Simulation summary

When SiMe3Cl adsorbed on diamond(100)-(2×1), with one H on each dimer atom (coverage 0.99 per nm², intact) is calculated with ωB97M-V//r²SCAN+rVV10 (remark: not checked against measurements), the adsorption energy (negative if bound) is -0.43 eV.
When SiMe2(NMe2)2 adsorbed on bare α-quartz SiO2(0001), closed by siloxane bridges (associative (non-dissociative) adsorption at 0.70 nm⁻²) is calculated with RPBE-D3//r²SCAN+rVV10 (remark: not checked against measurements), the adsorption energy (negative if bound) is -0.53 eV.
When C2H6 on pristine cubic (bixbyite) Y2O3(111) (associative (non-dissociative) adsorption at 0.52 nm⁻²) is calculated with r²SCAN+rVV10, the adsorption energy (negative if bound) is -0.50 eV.
When EtSH adsorbed on fluorinated monoclinic ZrO2(-111), with 18.0 F per nm² (associative (non-dissociative) adsorption at 0.75 nm⁻²) is calculated with r²SCAN+rVV10 (remark: not checked against measurements; the surface is metastable, as it has a lower form; a bond of the surface opens), the adsorption energy (negative if bound) is -0.93 eV.
When HexSH adsorbed on Ru(0001), with a full layer of H in fcc hollows (associative (non-dissociative) adsorption at 0.99 nm⁻²) is calculated with r²SCAN+rVV10 (remark: not checked against measurements), the adsorption energy (negative if bound) is -0.80 eV.
When the CH3CH2CH3/Rh(211) adsorption system is calculated with optB88-vdW//rev-vdW-DF2 (remark: the same calculation in rev-vdW-DF2 missed its lab check), the adsorption energy (negative if bound) is -0.55 eV and the formation energy (against CH4(g) and H2(g)) is 0.78 eV.
We ran HSE06-D3//r²SCAN+rVV10 on SiMeCl3 adsorbed on a free monolayer of MoS2 (coverage 0.72 per nm², intact) (remark: not checked against measurements) and found that its adsorption energy (negative if bound) is -0.60 eV.
We ran HSE06-D3//r²SCAN+rVV10 on EtSH adsorbed on GaN(0001), with NH2 on three in four of the top Ga atoms and NH3 on the rest (associative (non-dissociative) adsorption at 0.95 nm⁻²) (remark: not checked against measurements; the slab has an unscreened polarization field) and found that its adsorption energy (negative if bound) is -0.42 eV.
We ran HSE06-D3//r²SCAN+rVV10 on SiMe3Cl adsorbed on fluorinated rutile SnO2(110), with 4.7 terminal F and 4.7 bridging F per nm² (coverage 0.78 per nm², intact) (remark: not checked against measurements; depends on the slab's thickness) and found that its adsorption energy (negative if bound) is -0.54 eV.
When H2S adsorbed on the hydroxylated (0001) surface of α-Al2O3 carrying 5.1 terminal and 5.1 bridging OH per nm² (associative (non-dissociative) adsorption at 0.73 nm⁻²) is calculated with r²SCAN+rVV10 (remark: not checked against measurements), the adsorption energy (negative if bound) is -0.50 eV.
When trisilylamine adsorbed on fluorinated monoclinic HfO2(001), with 7.6 bridging F per nm² (associative (non-dissociative) adsorption at 0.95 nm⁻²) is calculated with HSE06-D3//r²SCAN+rVV10 (remark: not checked against measurements; one of several forms of this termination; the surface is metastable, as it has a lower form; at best metastable, as a reacted form is lower in r2SCAN+rVV10), the adsorption energy (negative if bound) is -1.15 eV.
When SiMe3(NMe2) adsorbed on bare wurtzite ZnO(10-10) (associative (non-dissociative) adsorption at 0.75 nm⁻²) is calculated with rev-vdW-DF2//r²SCAN+rVV10 (remark: not checked against measurements), the adsorption energy (negative if bound) is -1.39 eV.
When adsorption structure of HCl on bare, non-hydroxylated m-WO3(001) (associative (non-dissociative) adsorption at 0.92 nm⁻²) is calculated with HSE06-D3//r²SCAN+rVV10 (remark: not checked against measurements), the adsorption energy (negative if bound) is -0.56 eV.
When HfCl4 on Mo(110) precovered with 0.5 ML O in threefold hollow sites, (2×1) cell (associative (non-dissociative) adsorption at 0.89 nm⁻²) is calculated with rev-vdW-DF2 (remark: not checked against measurements; at best metastable, as a reacted form is lower in r2SCAN+rVV10), the adsorption energy (negative if bound) is -2.06 eV.
We ran rev-vdW-DF2 on adsorbed SiH4 on Si-terminated Mo5Si3(110) (remark: this method missed its lab check; some starts fell apart, so it may be short-lived) and found that its adsorption energy (negative if bound) is -1.12 eV.
We ran r²SCAN+rVV10//rev-vdW-DF2 on the Al(CH2CHCH2)(CH3)2 adsorbate on the Al/Co-terminated CoAl(110) facet (remark: the same calculation in rev-vdW-DF2 missed its lab check; a bond is so stretched that an adsorbate may be little more than its pieces; some starts fell apart, so it may be short-lived; the slab's lower magnetic state isn't used) and found that its adsorption energy (negative if bound) is -2.95 eV and its formation energy (against Al(s), CH4(g) and H2(g)) is 2.09 eV.
We ran RPBE//rev-vdW-DF2 on SiF2I2 on the Si-terminated (021) facet of TiSi2 in the C49 structure (axis convention a < c < b) (remark: the same calculation in rev-vdW-DF2 missed its lab check) and found that its adsorption energy (negative if bound) is 0.22 eV and its formation energy (against HF(g), SiH4(g), HI(g) and H2(g)) is -3.14 eV.
We ran r²SCAN+rVV10 on RuO4/Si(100)-(2×1)-Cl (one Cl bonded to each dimer atom) (associative (non-dissociative) adsorption at 0.85 nm⁻²) (remark: not checked against measurements; at best metastable, as a reacted form is lower in r2SCAN+rVV10; a bond of the surface opens) and found that its adsorption energy (negative if bound) is -1.81 eV.
When MoOCl4 adsorbed on bare Cu2O(111) (coverage 0.81 per nm², intact) is calculated with r²SCAN+rVV10 (remark: not checked against measurements; partly dissociated, with a bond stretched by over 18%; the gap nearly closes, so it's sensitive to the cell and method; distant slab atoms move, so it may depend on the cell's size; the surface is metastable, as it has a lower form; at best metastable, as a reacted form is lower in r2SCAN+rVV10), the adsorption energy (negative if bound) is -3.73 eV.
We ran r²SCAN+rVV10//rev-vdW-DF2 on the N(CH3)3/Cu(111) adsorption system (remark: the same calculation in rev-vdW-DF2 missed its lab check) and found that its adsorption energy (negative if bound) is -1.06 eV and its formation energy (against CH4(g), NH3(g) and H2(g)) is 1.90 eV.
When HBr adsorbed on Si0.5Ge0.5(100), with OH on each dimer's Si and H on its Ge, on alternate sides of the row (coverage 0.82 per nm², intact) is calculated with r²SCAN+rVV10 (remark: not checked against measurements; one random arrangement of the alloy), the adsorption energy (negative if bound) is -0.47 eV.
When N2 adsorbed on Co(0001) is calculated with r²SCAN+rVV10//rev-vdW-DF2 (remark: the same calculation in rev-vdW-DF2 missed its lab check), the adsorption energy (negative if bound) is -0.59 eV and the formation energy (against NH3(g) and H2(g)) is 1.40 eV.
When ZnEt2 adsorbed on bare MgO(100) (associative (non-dissociative) adsorption at 0.71 nm⁻²) is calculated with r²SCAN+rVV10 (remark: not checked against measurements), the adsorption energy (negative if bound) is -0.94 eV.
When HNMe2 adsorbed on bare β-Si3N4(0001) (associative (non-dissociative) adsorption at 0.67 nm⁻²) is calculated with rev-vdW-DF2//r²SCAN+rVV10 (remark: not checked against measurements; the surface is metastable, as it has a lower form), the adsorption energy (negative if bound) is -2.80 eV.
When InEt3 adsorbed on hydroxylated β-Ga2O3(010), with 5.8 terminal OH and 5.8 bridging OH per nm² (associative (non-dissociative) adsorption at 0.73 nm⁻²) is calculated with HSE06-D3//r²SCAN+rVV10 (remark: not checked against measurements), the adsorption energy (negative if bound) is -1.31 eV.
We ran rev-vdW-DF2//r²SCAN+rVV10 on CO on NH2/OH/NH-terminated amorphous Si2N2O (1.7/3.4/3.4 groups per nm²) (associative (non-dissociative) adsorption at 0.85 nm⁻²) (remark: not checked against measurements; one small patch, and a learned potential made the glass; the surface is metastable, as it has a lower form; at best metastable, as a reacted form is lower in r2SCAN+rVV10) and found that its adsorption energy (negative if bound) is -0.20 eV.
When SiH2Cl2 adsorbed on bare W(110) (coverage 0.88 per nm², intact) is calculated with rev-vdW-DF2 (remark: the same calculation in r2SCAN+rVV10 missed its lab check; at best metastable, as a reacted form is lower in r2SCAN+rVV10), the adsorption energy (negative if bound) is -2.74 eV.
We ran optB88-vdW//rev-vdW-DF2 on the SiH2I2 adsorbate on the Co/Si-terminated CoSi(100) facet (remark: the same calculation in rev-vdW-DF2 missed its lab check; an adsorbate has partly split; some starts fell apart, so it may be short-lived) and found that its adsorption energy (negative if bound) is -2.39 eV and its formation energy (against HI(g), SiH4(g) and H2(g)) is -3.76 eV.
When SiH2(CH3)2 adsorbed on Ni(111) is calculated with r²SCAN+rVV10//rev-vdW-DF2 (remark: the same calculation in rev-vdW-DF2 missed its lab check; some starts fell apart, so it may be short-lived), the adsorption energy (negative if bound) is -0.38 eV and the formation energy (against CH4(g), SiH4(g) and H2(g)) is 0.12 eV.
When NH on an unpassivated Ge(100) wafer surface, p(2×2) with buckled dimers (associative (non-dissociative) adsorption at 0.78 nm⁻²) is calculated with r²SCAN+rVV10 (remark: this method missed its lab check; at best metastable, as a reacted form is lower in r2SCAN+rVV10), the adsorption energy (negative if bound) is -3.67 eV.
We ran r²SCAN+rVV10 on CH4 adsorbed on a free monolayer of WS2 (coverage 0.72 per nm², intact) (remark: not checked against measurements) and found that its adsorption energy (negative if bound) is -0.12 eV.